compound; case; functional; remark; result
amorphous In-Zn oxide (In:Zn = 2:1); "O atom (of a hydroxyl; neighbours In at 2.23 Å (which has 5 O), In at 2.25 Å (5 O), In at 2.29 Å (6 O); H at 0.993 Å; 0.99 Å from the defect) at interstitial H (charge +1; as a hydroxyl; nearest metals Zn at 2.3 Å, In at 2.6 Å, In at 2.7 Å, In at 2.8 Å and In at 3.0 Å)"; HSE06 on r²SCAN geometries; "such values missed their lab check; a learned potential made the glass"; "¹⁷O QCC (C_Q) -4.82 MHz; quadrupole asymmetry parameter η 0.28"
amorphous In-Zn oxide (In:Zn = 1:3); "O atom (neighbours Zn at 2.01 Å (which has 4 O), Zn at 2.02 Å (4 O), In at 2.17 Å (5 O), In at 2.36 Å (5 O); 2.58 Å from the defect) at an O vacancy (charge +2; the missing O was bonded to 2 In and 2 Zn; nearest metals In at 2.4 Å, In at 2.5 Å, Zn at 2.5 Å, Zn at 2.9 Å and Zn at 2.9 Å)"; LAK on r²SCAN geometries; "such values missed their lab check; a learned potential made the glass; the sign means little, as η is near 1"; "¹⁷O QCC (C_Q) -1.96 MHz; quadrupole asymmetry parameter η 0.90"
amorphous In-Ga oxide (In:Ga = 1:1); O atom (bonded to 2 In and 2 Ga at 1.98 to 2.54 Å), defect-free, quenched sample 5; r2SCAN meta-GGA; "such values missed their lab check; a learned potential made the glass"; "¹⁷O QCC (C_Q) 2.62 MHz; quadrupole asymmetry parameter η 0.67"
amorphous oxide with a metal composition of In:Ga:Zn = 3:1:1; "O atom (bonded to 4 In; 3.49 Å from the defect) at an O vacancy with one H 2.8 Å away (charge -1; as H on metal; the missing O was bonded to 3 In and 1 Ga; the metals nearest to the vacant site are Ga at 1.4 Å, In at 2.0 Å, In at 2.5 Å, In at 3.6 Å and Ga at 3.9 Å)"; HSE06 on r²SCAN geometries; "such values missed their lab check; a learned potential made the glass; metals trap two of the electrons, and in HSE06 such forms are almost never as stable as charge +1"; ¹⁷O QCC (C_Q) -3.24 MHz
amorphous indium gallium oxide with an atomic In:Ga ratio of 2:1; "O atom (bonded to 3 In; 3.92 Å from the defect) at an O vacancy holding one H (charge -1; as H on metal; the missing O was bonded to 2 In and 1 Ga; nearest metals Ga at 1.5 Å, In at 2.0 Å, In at 2.6 Å, In at 3.2 Å and Ga at 3.2 Å)"; HSE06 on r²SCAN geometries; "such values missed their lab check; a learned potential made the glass; it may ionize in a larger cell; metals trap two of the electrons, and in HSE06 such forms are almost never as stable as charge +1"; ¹⁷O QCC (C_Q) 6.06 MHz
amorphous gallium zinc oxide with an atomic Ga:Zn ratio of 5:1; O atom (bonded to 2 Ga and 2 Zn at 1.89 to 2.11 Å), defect-free quenched configuration #8; r2SCAN meta-GGA; "such values missed their lab check; a learned potential made the glass"; "¹⁷O QCC (C_Q) 3.51 MHz; quadrupole asymmetry parameter η 0.80"
amorphous oxide with a metal composition of In:Ga:Zn = 2:1:2; O atom (bonded to 1 In and 3 Zn at 1.95 to 2.20 Å), defect-free quenched configuration #7; HSE06 on r²SCAN geometries; "such values missed their lab check; a learned potential made the glass; the sign means little, as η is near 1"; ¹⁷O QCC (C_Q) -2.70 MHz
amorphous oxide with a metal composition of In:Ga:Zn = 2:3:1; "O atom (bonded to 1 Ga and 2 Zn; 3.82 Å from the defect) at an O vacancy holding one H (charge +1; as H on metal; the missing O was bonded to 1 In and 2 Ga; nearest metals Ga at 1.8 Å, In at 1.9 Å, Ga at 2.8 Å, Ga at 3.3 Å and Ga at 3.4 Å)"; r2SCAN meta-GGA; "such values missed their lab check; a learned potential made the glass"; "¹⁷O QCC (C_Q) 4.51 MHz; quadrupole asymmetry parameter η 0.72"
amorphous indium gallium oxide with an atomic In:Ga ratio of 1:2; "O atom (bonded to 3 Ga; 3.32 Å from the defect) at an O vacancy (charge 0; the missing O was bonded to 1 In and 3 Ga; nearest metals Ga at 1.6 Å, Ga at 1.7 Å, Ga at 2.3 Å, In at 2.7 Å and Ga at 3.2 Å)"; LAK on r²SCAN geometries; "such values missed their lab check; a learned potential made the glass"; ¹⁷O QCC (C_Q) 6.00 MHz
amorphous oxide with a metal composition of In:Ga:Zn = 1:4:1; "O atom (bonded to 2 Ga and 1 Zn; 2.67 Å from the defect) at interstitial H (charge +1; as a hydroxyl; nearest metals Ga at 2.3 Å, Zn at 2.3 Å, Ga at 2.4 Å, Ga at 2.5 Å and In at 2.8 Å)"; r2SCAN meta-GGA; "such values missed their lab check; a learned potential made the glass"; "¹⁷O QCC (C_Q) 6.88 MHz; quadrupole asymmetry parameter η 0.29"
amorphous In-Zn oxide (In:Zn = 5:1); "O atom (bonded to 4 In; 3.28 Å from the defect) at an O vacancy (charge +2; the missing O was bonded to 1 In and 2 Zn; nearest metals In at 2.2 Å, Zn at 2.3 Å, Zn at 2.5 Å, In at 3.2 Å and In at 3.7 Å)"; LAK on r²SCAN geometries; "such values missed their lab check; a learned potential made the glass"; ¹⁷O QCC (C_Q) 2.92 MHz
amorphous oxide with a metal composition of In:Ga:Zn = 1:1:2; "O atom (bonded to 2 In and 1 Zn; 3.62 Å from the defect) at an O vacancy (charge +2; the missing O was bonded to 2 In and 2 Zn; nearest metals Zn at 2.3 Å, In at 2.3 Å, In at 2.3 Å, Zn at 2.8 Å and Zn at 3.2 Å)"; r2SCAN meta-GGA; "such values missed their lab check; a learned potential made the glass"; "¹⁷O QCC (C_Q) 4.04 MHz; quadrupole asymmetry parameter η 0.75"
amorphous oxide with a metal composition of In:Ga:Zn = 2:1:3; "O atom (bonded to 4 In and 1 Zn; 3.00 Å from the defect) at an O vacancy with one H 2.2 Å away (charge -1; as H on metal; the missing O was bonded to 1 Ga and 2 Zn; the metals nearest to the vacant site are In at 1.6 Å, In at 1.8 Å, Ga at 2.5 Å, Zn at 2.6 Å and Zn at 3.2 Å)"; HSE06 on r²SCAN geometries; "such values missed their lab check; a learned potential made the glass; the structure isn't a minimum in HSE06; metals trap two of the electrons, and in HSE06 such forms are almost never as stable as charge +1; includes a lasting rearrangement of the glass"; ¹⁷O QCC (C_Q) -1.02 MHz
amorphous Ga-Zn oxide (Ga:Zn = 1:2); "O atom (bonded to 1 Ga and 2 Zn; 3.93 Å from the defect) at an O vacancy holding one H (charge -1; as H on metal; the missing O was bonded to 1 Ga and 3 Zn; nearest metals Ga at 1.8 Å, Zn at 2.1 Å, Zn at 2.2 Å, Zn at 2.8 Å and Zn at 3.2 Å)"; HSE06 on r²SCAN geometries; "such values missed their lab check; a learned potential made the glass; metals trap two of the electrons, and in HSE06 such forms are almost never as stable as charge +1"; ¹⁷O QCC (C_Q) 3.97 MHz
amorphous In-Ga oxide (In:Ga = 1:5); "O atom (bonded to 3 Ga; 2.04 Å from the defect) at an O vacancy (charge +2; the missing O was bonded to 3 Ga; nearest metals Ga at 2.1 Å, Ga at 2.4 Å, Ga at 3.0 Å, Ga at 3.1 Å and Ga at 3.6 Å)"; r2SCAN meta-GGA; "such values missed their lab check; a learned potential made the glass; includes a lasting rearrangement of the glass"; "¹⁷O QCC (C_Q) 6.44 MHz; quadrupole asymmetry parameter η 0.20"
amorphous In-Zn oxide (In:Zn = 1:5); "O atom (of a hydroxyl; neighbours Zn at 1.94 Å (which has 4 O), Zn at 1.97 Å (4 O), Zn at 2.40 Å (4 O); H at 1.014 Å; 1.01 Å from the defect) at interstitial H (charge +1; as a hydroxyl; nearest metals Zn at 2.3 Å, Zn at 2.4 Å, Zn at 2.5 Å, Zn at 2.6 Å and Zn at 3.1 Å)"; LAK on r²SCAN geometries; "such values missed their lab check; a learned potential made the glass; the sign means little, as η is near 1"; "¹⁷O QCC (C_Q) 3.71 MHz; quadrupole asymmetry parameter η 0.97"